Simulation summary

At the r2SCAN level, a Zn atom (bonded to 4 O; 3.23 Å from the defect) at interstitial H (charge -1; as H on metal; nearest metals Zn at 1.7 Å, Zn at 1.9 Å, In at 2.2 Å, Ga at 2.7 Å and Ga at 3.1 Å) in a-InGaZnO$_4$ (cooling rate 3 K/ps) (remark: not checked against measurements; a learned potential made the glass; usually not the lowest form at this charge; includes a lasting rearrangement of the glass; without the cell's charged background, about 0.2 eV higher per unit of positive charge; with the core hole its sign may differ) shows an initial-state Zn 1s binding-energy shift (relative to its element's mean in the defect-free film) of -0.54 eV and an initial-state Zn 1s binding-energy shift (relative to the same atom without the defect) of 0.09 eV.
According to r2SCAN, a Zn atom (bonded to 4 O; 3.33 Å from the defect) at an O vacancy (charge +2; the missing O was bonded to 1 In, 1 Ga and 2 Zn; nearest metals Zn at 1.7 Å, In at 2.3 Å, Ga at 2.5 Å, Zn at 3.1 Å and Zn at 3.3 Å) in a-In–Ga–Zn–O with cation ratio In:Ga:Zn = 1:1:2 (remark: not checked against measurements; a learned potential made the glass; includes a lasting rearrangement of the glass; without the cell's charged background, about 0.2 eV higher per unit of positive charge; with the core hole its sign may differ) has an initial-state Zn 1s binding-energy shift (relative to its element's mean in the defect-free film) of 0.54 eV and an initial-state Zn 1s binding-energy shift (relative to the same atom without the defect) of -0.02 eV.
At the r2SCAN level, a Zn atom (bonded to 5 O; 3.33 Å from the defect) at interstitial H (charge -1; as H on metal; nearest metals In at 1.9 Å, In at 1.9 Å, In at 2.5 Å, In at 2.8 Å and Zn at 3.3 Å) in a-In–Ga–Zn–O with cation ratio In:Ga:Zn = 5:1:3 (remark: not checked against measurements; a learned potential made the glass; usually not the lowest form at this charge; without the cell's charged background, about 0.2 eV higher per unit of positive charge; with the core hole its sign may differ) shows an initial-state Zn 1s binding-energy shift (relative to its element's mean in the defect-free film) of -0.12 eV and an initial-state Zn 1s binding-energy shift (relative to the same atom without the defect) of 0.03 eV.
According to r2SCAN, a Zn atom (with a share of the trapped electrons; neighbours O at 1.88 and 2.03 Å; H at 1.76 Å; nearest metal In at 2.68 Å; 1.47 Å from the defect) at an O vacancy holding one H (charge -1; as H on metal; the missing O was bonded to 2 In and 2 Zn; nearest metals Zn at 1.5 Å, In at 2.1 Å, In at 2.2 Å, Zn at 2.4 Å and In at 3.4 Å) in a-In–Ga–Zn–O with cation ratio In:Ga:Zn = 2:1:1 (remark: not checked against measurements; a learned potential made the glass; it may ionize in a larger cell; metals trap two of the electrons, and in HSE06 such forms are almost never as stable as charge +1; without the cell's charged background, about 0.2 eV higher per unit of positive charge; with the core hole its sign may differ) has an initial-state Zn 1s binding-energy shift (relative to its element's mean in the defect-free film) of 1.26 eV and an initial-state Zn 1s binding-energy shift (relative to the same atom without the defect) of 1.37 eV.
According to r2SCAN, a Zn atom (bonded to 4 O; 3.81 Å from the defect) at an O vacancy (charge 0; the missing O was bonded to 1 In, 2 Ga and 1 Zn; nearest metals In at 1.7 Å, Ga at 2.0 Å, Zn at 2.1 Å, Ga at 2.2 Å and In at 3.7 Å) in a-In–Ga–Zn–O with cation ratio In:Ga:Zn = 3:1:2 (remark: not checked against measurements; a learned potential made the glass; it may ionize in a larger cell; with the core hole its sign may differ) has an initial-state Zn 1s binding-energy shift (relative to its element's mean in the defect-free film) of -0.31 eV and an initial-state Zn 1s binding-energy shift (relative to the same atom without the defect) of -0.05 eV.
According to r2SCAN, a Zn atom (bonded to 3 O; to 4 O without the defect; 2.35 Å from the defect) at an O vacancy holding one H (charge +1; as H on metal; the missing O was bonded to 1 Ga and 2 Zn; nearest metals Ga at 1.8 Å, Zn at 1.9 Å, Zn at 2.3 Å, Zn at 2.6 Å and Ga at 3.3 Å) in a-In–Ga–Zn–O with cation ratio In:Ga:Zn = 1:3:6 (remark: not checked against measurements; a learned potential made the glass; without the cell's charged background, about 0.2 eV higher per unit of positive charge; with the core hole its sign may differ) has an initial-state Zn 1s binding-energy shift (relative to its element's mean in the defect-free film) of 1.08 eV and an initial-state Zn 1s binding-energy shift (relative to the same atom without the defect) of 1.17 eV.
At the r2SCAN level, a Zn atom (bonded to 4 O; 3.86 Å from the defect) at an O vacancy (charge 0; the missing O was bonded to 2 In and 1 Zn; nearest metals Zn at 1.6 Å, In at 1.9 Å, In at 2.3 Å, Zn at 2.7 Å and Zn at 3.1 Å) in amorphous In-Zn oxide (In:Zn = 1:3) (remark: not checked against measurements; a learned potential made the glass; it may ionize in a larger cell; with the core hole its sign may differ) shows an initial-state Zn 1s binding-energy shift (relative to its element's mean in the defect-free film) of 0.47 eV and an initial-state Zn 1s binding-energy shift (relative to the same atom without the defect) of 0.01 eV.
According to r2SCAN, a Zn atom (bonded to 4 O; 2.51 Å from the defect) at interstitial H (charge +1; as a hydroxyl; nearest metals Zn at 2.5 Å, Zn at 2.6 Å, In at 2.6 Å, In at 2.6 Å and Zn at 2.8 Å) in amorphous oxide of In and Zn in the atomic ratio 1:2 (remark: not checked against measurements; a learned potential made the glass; without the cell's charged background, about 0.2 eV higher per unit of positive charge; with the core hole its sign may differ) has an initial-state Zn 1s binding-energy shift (relative to its element's mean in the defect-free film) of 0.18 eV and an initial-state Zn 1s binding-energy shift (relative to the same atom without the defect) of 0.01 eV.
At the r2SCAN level, a Zn atom (bonded to 4 O; 3.54 Å from the defect) at interstitial H (charge -1; as H on metal; nearest metals In at 1.8 Å, In at 2.0 Å, In at 2.9 Å, In at 2.9 Å and In at 3.0 Å) in amorphous oxide of In and Zn in the atomic ratio 1:1 (remark: not checked against measurements; a learned potential made the glass; usually not the lowest form at this charge; without the cell's charged background, about 0.2 eV higher per unit of positive charge; with the core hole its sign may differ) shows an initial-state Zn 1s binding-energy shift (relative to its element's mean in the defect-free film) of -0.12 eV and an initial-state Zn 1s binding-energy shift (relative to the same atom without the defect) of -0.03 eV.
At the r2SCAN level, a Zn atom (bonded to 4 O; 3.31 Å from the defect) at an O vacancy holding one H (charge +1; as H on metal; the missing O was bonded to 1 In and 3 Zn; nearest metals Zn at 1.7 Å, Zn at 1.9 Å, In at 2.2 Å, Zn at 2.5 Å and Ga at 3.6 Å) in amorphous In-Ga-Zn oxide (In:Ga:Zn = 1:1:4) (remark: not checked against measurements; a learned potential made the glass; without the cell's charged background, about 0.2 eV higher per unit of positive charge; with the core hole its sign may differ) shows an initial-state Zn 1s binding-energy shift (relative to its element's mean in the defect-free film) of 0.41 eV and an initial-state Zn 1s binding-energy shift (relative to the same atom without the defect) of -0.03 eV.
At the r2SCAN level, a Zn atom (bonded to 5 O; 3.96 Å from the defect) at an O vacancy holding one H (charge -1; as H on metal; the missing O was bonded to 2 In and 2 Zn; nearest metals Zn at 2.0 Å, Zn at 2.1 Å, In at 2.1 Å, In at 2.3 Å and In at 3.7 Å) in amorphous In-Ga-Zn oxide (In:Ga:Zn = 5:1:6) (remark: not checked against measurements; a learned potential made the glass; metals trap two of the electrons, and in HSE06 such forms are almost never as stable as charge +1; includes a lasting rearrangement of the glass; without the cell's charged background, about 0.2 eV higher per unit of positive charge; with the core hole its sign may differ) shows an initial-state Zn 1s binding-energy shift (relative to its element's mean in the defect-free film) of -0.01 eV and an initial-state Zn 1s binding-energy shift (relative to the same atom without the defect) of 0.01 eV.
According to r2SCAN, a Zn atom (bonded to 5 O; 3.98 Å from the defect) at an O vacancy (charge 0; the missing O was bonded to 2 In and 2 Zn; nearest metals Zn at 1.8 Å, In at 1.9 Å, Zn at 2.2 Å, In at 2.5 Å and In at 2.9 Å) in a-In–Ga–Zn–O with cation ratio In:Ga:Zn = 2:1:2 (remark: not checked against measurements; a learned potential made the glass; it may ionize in a larger cell; with the core hole its sign may differ) has an initial-state Zn 1s binding-energy shift (relative to its element's mean in the defect-free film) of -0.38 eV and an initial-state Zn 1s binding-energy shift (relative to the same atom without the defect) of -0.01 eV.
At the r2SCAN level, a Zn atom (bonded to 4 O; 3.53 Å from the defect) at interstitial H (charge -1; as H on metal; nearest metals In at 1.8 Å, Ga at 1.9 Å, In at 2.8 Å, In at 3.0 Å and In at 3.2 Å) in a-In–Ga–Zn–O with cation ratio In:Ga:Zn = 3:1:1 (remark: not checked against measurements; a learned potential made the glass; usually not the lowest form at this charge; without the cell's charged background, about 0.2 eV higher per unit of positive charge; with the core hole its sign may differ) shows an initial-state Zn 1s binding-energy shift (relative to its element's mean in the defect-free film) of -0.08 eV and an initial-state Zn 1s binding-energy shift (relative to the same atom without the defect) of 0.04 eV.
At the r2SCAN level, a Zn atom (bonded to 4 O; 3.92 Å from the defect) at an O vacancy (charge +2; the missing O was bonded to 1 In and 2 Ga; nearest metals Ga at 2.1 Å, In at 2.4 Å, Ga at 2.5 Å, Ga at 3.2 Å and Ga at 3.4 Å) in a-In–Ga–Zn–O with cation ratio In:Ga:Zn = 1:2:1 (remark: not checked against measurements; a learned potential made the glass; without the cell's charged background, about 0.2 eV higher per unit of positive charge; with the core hole its sign may differ) shows an initial-state Zn 1s binding-energy shift (relative to its element's mean in the defect-free film) of 0.47 eV and an initial-state Zn 1s binding-energy shift (relative to the same atom without the defect) of 0.02 eV.
At the r2SCAN level, a Zn atom (bonded to 4 O; 2.86 Å from the defect) at interstitial H (charge -1; as H on metal; nearest metals Zn at 1.6 Å, Zn at 1.7 Å, Zn at 2.9 Å, Ga at 3.0 Å and Zn at 3.2 Å) in amorphous oxide of Ga and Zn in the atomic ratio 1:2 (remark: not checked against measurements; a learned potential made the glass; usually not the lowest form at this charge; without the cell's charged background, about 0.2 eV higher per unit of positive charge; with the core hole its sign may differ) shows an initial-state Zn 1s binding-energy shift (relative to its element's mean in the defect-free film) of 0.50 eV and an initial-state Zn 1s binding-energy shift (relative to the same atom without the defect) of -0.19 eV.
At the r2SCAN level, a Zn atom (bonded to 5 O; to 4 O without the defect; 3.60 Å from the defect) at an O vacancy holding one H (charge -1; as H on metal; the missing O was bonded to 4 Zn; nearest metals Zn at 1.8 Å, Zn at 1.9 Å, Zn at 2.2 Å, Zn at 2.8 Å and Zn at 3.4 Å) in amorphous oxide of In and Zn in the atomic ratio 1:5 (remark: not checked against measurements; a learned potential made the glass; it may ionize in a larger cell; metals trap two of the electrons, and in HSE06 such forms are almost never as stable as charge +1; without the cell's charged background, about 0.2 eV higher per unit of positive charge; with the core hole its sign may differ) shows an initial-state Zn 1s binding-energy shift (relative to its element's mean in the defect-free film) of 0.84 eV and an initial-state Zn 1s binding-energy shift (relative to the same atom without the defect) of -0.11 eV.
At the r2SCAN level, a Zn atom (bonded to 4 O; 2.43 Å from the defect) at interstitial H (charge +1; as a hydroxyl; nearest metals Zn at 2.4 Å, In at 2.5 Å, In at 2.6 Å, In at 2.7 Å and In at 2.7 Å) in a-In–Ga–Zn–O with cation ratio In:Ga:Zn = 4:1:1 (remark: not checked against measurements; a learned potential made the glass; without the cell's charged background, about 0.2 eV higher per unit of positive charge; with the core hole its sign may differ) shows an initial-state Zn 1s binding-energy shift (relative to its element's mean in the defect-free film) of -0.02 eV and an initial-state Zn 1s binding-energy shift (relative to the same atom without the defect) of 0.04 eV.
According to r2SCAN, a Zn atom (bonded to 4 O; 3.74 Å from the defect) at an O vacancy (charge 0; the missing O was bonded to 3 In; nearest metals In at 1.6 Å, In at 2.0 Å, In at 2.3 Å, In at 3.6 Å and In at 3.6 Å) in amorphous oxide of In and Zn in the atomic ratio 2:1 (remark: not checked against measurements; a learned potential made the glass; it may ionize in a larger cell; with the core hole its sign may differ) has an initial-state Zn 1s binding-energy shift (relative to its element's mean in the defect-free film) of 0.06 eV and an initial-state Zn 1s binding-energy shift (relative to the same atom without the defect) of -0.05 eV.
According to r2SCAN, a Zn atom (bonded to 5 O; 3.56 Å from the defect) at an O vacancy holding one H (charge +1; as H on metal; the missing O was bonded to 2 In and 2 Zn; nearest metals In at 1.9 Å, Zn at 1.9 Å, In at 2.4 Å, Zn at 2.4 Å and Zn at 3.7 Å) in a-In–Ga–Zn–O with cation ratio In:Ga:Zn = 2:1:3 (remark: not checked against measurements; a learned potential made the glass; without the cell's charged background, about 0.2 eV higher per unit of positive charge; with the core hole its sign may differ) has an initial-state Zn 1s binding-energy shift (relative to its element's mean in the defect-free film) of -0.47 eV and an initial-state Zn 1s binding-energy shift (relative to the same atom without the defect) of -0.14 eV.
According to r2SCAN, a Zn atom (bonded to 3 O; 3.89 Å from the defect) at an O vacancy holding one H (charge +1; as H on metal; the missing O was bonded to 4 Zn; nearest metals Zn at 1.7 Å, Zn at 2.1 Å, Zn at 2.8 Å, Zn at 3.2 Å and Zn at 3.6 Å) in amorphous oxide of Ga and Zn in the atomic ratio 1:5 (remark: not checked against measurements; a learned potential made the glass; includes a lasting rearrangement of the glass; without the cell's charged background, about 0.2 eV higher per unit of positive charge; with the core hole its sign may differ) has an initial-state Zn 1s binding-energy shift (relative to its element's mean in the defect-free film) of 0.81 eV and an initial-state Zn 1s binding-energy shift (relative to the same atom without the defect) of 0.25 eV.